Calculated properties

Sc2VGaN in P4/mmm, #123 was studied in r2SCAN meta-GGA, where its mean interband ε″ (800–2500 nm) equals 20.

Within r2SCAN meta-GGA, TiNiP in P-62m, #189 is found to have a mean interband ε″ (800–2500 nm) of 27.

Within r2SCAN meta-GGA, TaSi2 in I4/mmm, #139 is found to have a mean interband ε″ (800–2500 nm) of 14.

LuTc4Ge2 in Cmmm, #65 was studied in r2SCAN meta-GGA, where its mean interband ε″ (800–2500 nm) equals 26.

Ba5Al5Pb in P-6m2, #187 was studied in r2SCAN meta-GGA, where its mean interband ε″ (800–2500 nm) equals 22.

Within r2SCAN meta-GGA, Sc5Ir2Ga5 in Immm, #71 is found to have a mean interband ε″ (800–2500 nm) of 29.

Within r2SCAN meta-GGA, Rh3Zn2Ga in P4/mmm, #123 is found to have a mean interband ε″ (800–2500 nm) of 15.

Within r2SCAN meta-GGA, Hf in Cmcm, #63 is found to have a mean interband ε″ (800–2500 nm) of 33.

Li8Pr7Ge10 in Cmmm, #65 was studied in r2SCAN meta-GGA, where its mean interband ε″ (800–2500 nm) equals 20.

PdGaAl4 in I4_1/amd, #141 was studied in r2SCAN meta-GGA, where its mean interband ε″ (800–2500 nm) equals 19.

Hf2RhAu6 in C2/m was studied in r2SCAN meta-GGA, where its mean interband ε″ (800–2500 nm) equals 28.

Ca2YGa6 in P6/mmm, #191 was studied in r2SCAN meta-GGA, where its mean interband ε″ (800–2500 nm) equals 19.

Within r2SCAN meta-GGA, BaPdSn2Si in I4mm, #107 is found to have a mean interband ε″ (800–2500 nm) of 30.

Sn3IrS8 in R-3m, #166 was studied in r2SCAN+rVV10, where its mean interband ε″ (800–2500 nm) equals 2.9.

Y3NiRh2In3 in P-62m, #189 was studied in r2SCAN meta-GGA, where its mean interband ε″ (800–2500 nm) equals 39.

Y4AuPSe2 in P2/m, #10 was studied in r2SCAN meta-GGA, where its mean interband ε″ (800–2500 nm) equals 22.

Zr6ZnAs2 in P-62m, #189 was studied in r2SCAN meta-GGA, where its mean interband ε″ (800–2500 nm) equals 27.

Ba3Au4Sb4 in Immm, #71 was studied in r2SCAN+rVV10, where its mean interband ε″ (800–2500 nm) equals 19.

V2AuN in R-3m, #166 was studied in r2SCAN meta-GGA, where its mean interband ε″ (800–2500 nm) equals 42.

Within r2SCAN meta-GGA, AuP2 in C2/c, #15 is found to have a mean interband ε″ (800–2500 nm) of 16.

Within r2SCAN meta-GGA, CaMg2Ga2 in C2/m, #12 is found to have a mean interband ε″ (800–2500 nm) of 21.

VNi6Al in P4/mmm, #123 was studied in r2SCAN meta-GGA, where its mean interband ε″ (800–2500 nm) equals 60.

Within r2SCAN meta-GGA, Ta2V2C3 in C2/m, #12 is found to have a mean interband ε″ (800–2500 nm) of 30.

Within r2SCAN meta-GGA, CePd6Bi in P4/mmm, #123 is found to have a mean interband ε″ (800–2500 nm) of 40.

Within r2SCAN meta-GGA, Pr2Pt3Si5 in Ibam is found to have a mean interband ε″ (800–2500 nm) of 32.

Within r2SCAN meta-GGA, ZrZn2 in P6_3/mmc, #194 is found to have a mean interband ε″ (800–2500 nm) of 37.

TiPd15Sn4 in P4/mmm, #123 was studied in r2SCAN meta-GGA, where its mean interband ε″ (800–2500 nm) equals 49.

LaW4O12 in Im-3m was studied in r2SCAN+U, where its mean interband ε″ (800–2500 nm) equals 2.8.

Within r2SCAN meta-GGA, FePd4Cu4 in I4/mmm, #139 is found to have a mean interband ε″ (800–2500 nm) of 35.

V3C2 in P21/m was studied in r2SCAN meta-GGA, where its mean interband ε″ (800–2500 nm) equals 39.

ScNiGe3 in Cmmm was studied in r2SCAN meta-GGA, where its mean interband ε″ (800–2500 nm) equals 27.

YIrB4 in Pbam, #55 was studied in r2SCAN meta-GGA, where its mean interband ε″ (800–2500 nm) equals 19.